Simulation summary

[r2SCAN+rVV10] free-standing (-111) slab of monoclinic (P21/c) Hf0.5Zr0.5O2 with 6 cation layers, Hf and Zr in alternate planes, with 2 H2O taken up on each face, doped with 1 Ti for Hf per 44 Å² cell, dopants in the outermost cation layer at the face with the higher vacuum level before doping (remark: not checked against measurements): solution energy (taking up rutile TiO2 and giving off monoclinic HfO2) = 0.166 eV per Ti